Calculated properties

Si, B_{Si}-Niᵢ complex, total spin moment of 1 μB in the 0 charge state and 0 μB in the -1 charge state
functional: DD-r²SCAN
remark: such values missed their lab check
vertical emission energy for radiative capture of an electron by the defect in charge state 0: 0.70 eV
vertical optical ionization energy, electron to the conduction band, initial charge state -1: 0.91 eV
vertical luminescence energy for valence-band hole capture, initial defect charge -1: 0.23 eV
vertical hole photoionization energy of the defect in charge state 0: 0.45 eV

monoclinic HfO2 [P21/c], interstitial Ta, net spin 0 μB at charge +5 and 1 μB at charge +4
functional: DD-r²SCAN
remark: the same atoms are lower as another defect; an unsure charge correction; such values missed their lab check
vertical emission energy for radiative capture of an electron by the defect in charge state +5: 3.00 eV
vertical optical ionization energy, electron to the conduction band, initial charge state +4: 4.96 eV

alpha-Al₂O₃, Cr_{Al} defect, total spin moment of 3 μB in the 0 charge state and 4 μB in the -1 charge state
functional: DFT (r2SCAN)
remark: such energies were too low in their lab check
vertical emission energy for radiative capture of an electron by the defect in charge state 0: 0.09 eV
vertical optical ionization energy, electron to the conduction band, initial charge state -1: 3.19 eV
vertical luminescence energy for valence-band hole capture, initial defect charge -1: 3.96 eV
vertical hole photoionization energy of the defect in charge state 0: 7.06 eV

wurtzite GaN [P63mc], Li on Ga's site next to a vacancy of N, net spin 0 μB at charge +1 and 1 μB at charge 0
functional: hybrid DFT (HSE06)
remark: one charge is never the lowest (negative U); such energies were too low in their lab check
vertical emission energy for radiative capture of an electron by the defect in charge state +1: 0.77 eV
vertical optical ionization energy, electron to the conduction band, initial charge state 0: 2.76 eV
vertical luminescence energy for valence-band hole capture, initial defect charge 0: 0.45 eV
vertical hole photoionization energy of the defect in charge state +1: 2.44 eV

β-Si₃N₄ [P6₃/m], Ag_{Si} defect, total spin moment of 3 μB in the 0 charge state and 2 μB in the -1 charge state
functional: DFT (r2SCAN)
remark: such energies were too low in their lab check
vertical emission energy for radiative capture of an electron by the defect in charge state 0: 3.85 eV
vertical hole photoionization energy of the defect in charge state 0: 1.14 eV

InGaZnO4 [P2/m], Hg on Ga's site, with its cations ordered, net spin 1 μB at charge 0 and 0 μB at charge -1
functional: hybrid DFT (HSE06)
remark: such energies were too low in their lab check
vertical emission energy for radiative capture of an electron by the defect in charge state 0: 0.98 eV
vertical optical ionization energy, electron to the conduction band, initial charge state -1: 2.60 eV
vertical luminescence energy for valence-band hole capture, initial defect charge -1: 0.42 eV
vertical hole photoionization energy of the defect in charge state 0: 2.04 eV

low quartz (SiO₂), Cuᵢ defect, spin magnetic moments of 1 and 0 μB in charge states 0 and -1, respectively, metastable in charge state -1
functional: hybrid DFT (HSE06)
remark: one charge is never the lowest (negative U); such energies were too low in their lab check
vertical emission energy for radiative capture of an electron by the defect in charge state 0: 0.47 eV
vertical optical ionization energy, electron to the conduction band, initial charge state -1: 3.50 eV
vertical luminescence energy for valence-band hole capture, initial defect charge -1: 4.32 eV
vertical hole photoionization energy of the defect in charge state 0: 7.35 eV

monoclinic ZrO2 [P21/c], Te on O's site, on the O site with 3 Zr neighbours at a mean 2.09 Å, net spin 1 μB at charge +1 and 0 μB at charge 0
functional: DFT (r2SCAN)
remark: it has rearranged away from the named sites; one charge is never the lowest (negative U); the host also self-traps holes; such energies were too low in their lab check
vertical luminescence energy for valence-band hole capture, initial defect charge 0: 1.10 eV
vertical hole photoionization energy of the defect in charge state +1: 2.99 eV

4H-SiC [P63mc], interstitial N, net spin 0 μB at charge +1 and 1 μB at charge 0
functional: DFT (r2SCAN)
remark: such energies were too low in their lab check
vertical emission energy for radiative capture of an electron by the defect in charge state +1: 1.60 eV
vertical optical ionization energy, electron to the conduction band, initial charge state 0: 2.42 eV
vertical luminescence energy for valence-band hole capture, initial defect charge 0: 0.19 eV
vertical hole photoionization energy of the defect in charge state +1: 1.01 eV

zincblende SiGe, Cd_{Si} defect, atomically ordered alloy, net magnetization 2 μB/cell (q = 0), 1 μB/cell (q = -1)
functional: DD-r²SCAN
remark: the spin is unsure; such values missed their lab check
vertical emission energy for radiative capture of an electron by the defect in charge state 0: 0.73 eV
vertical optical ionization energy, electron to the conduction band, initial charge state -1: 0.87 eV
vertical luminescence energy for valence-band hole capture, initial defect charge -1: 0.22 eV
vertical hole photoionization energy of the defect in charge state 0: 0.37 eV

AlN, Ge_{N} defect, total spin moment of 2 μB in the +3 charge state and 3 μB in the +2 charge state
functional: DFT (r2SCAN)
remark: one charge is never the lowest (negative U); a lower electronic state was found; such energies were too low in their lab check
vertical emission energy for radiative capture of an electron by the defect in charge state +3: 2.04 eV
vertical hole photoionization energy of the defect in charge state +3: 2.86 eV

c-In₂O₃, Be_{In} defect, on In bonded to 6 O at 2.19 Å on average, magnetization 2 μB per cell at charge +1 and 1 μB per cell at charge 0
functional: DD-r²SCAN
remark: the same atoms are lower as another defect; such values missed their lab check
vertical emission energy for radiative capture of an electron by the defect in charge state +1: 0.87 eV
vertical optical ionization energy, electron to the conduction band, initial charge state 0: 3.18 eV